compound  symmetry  theory  result
NbNi2  Fd-3m  r2SCAN  cell parameter a 6.732 Å
H2MnPCO6  C2/m  PBEsol  maximum local spin moment 4.312 μB